Calculated properties

rutile tin dioxide, Mg replacing Sn, 1 in 8
functional: DFT (r2SCAN)
calculated largest energy gap near the Fermi level: 1.804 eV
calculated E_gap (HOMO-LUMO): 0.000 eV
experimental value: undoped SnO2 (rutile, P42/mnm): band gap = 3.5 eV